Simulation summary

Within r²SCAN, orthorhombic Rb$_3$AuPb$_4$ (Pmmn) is found to have a formation enthalpy of -0.37 eV atom⁻¹.
orthorhombic AlPSe$_2$S$_2$ (P222) was studied in HSE06, where its formation enthalpy equals -0.59 eV atom⁻¹.
Ho3Ga5O12 (Ia-3d) was studied in r²SCAN, where its formation enthalpy equals -2.85 eV atom⁻¹.
tetragonal NaZn$_2$GaSe$_4$ (I$\bar{4}$2m) was studied in r2SCAN+rVV10, where its formation enthalpy equals -0.86 eV atom⁻¹.
Within r2SCAN+rVV10, Hg3TeSe2 (Cc) is found to have a formation enthalpy of -0.20 eV atom⁻¹.
Within r2SCAN+rVV10, tetragonal AgAl$_3$As$_2$Te$_2$ (P$\bar{4}$m2) is found to have a formation enthalpy of -0.47 eV atom⁻¹.
trigonal Bi$_2$Mg$_4$O$_9$ (P$\bar{3}$c1) was studied in HSE06, where its formation enthalpy equals -1.85 eV atom⁻¹.
orthorhombic La$_2$Ge$_2$Si (Cmcm) was studied in r²SCAN, where its formation enthalpy equals -0.80 eV atom⁻¹.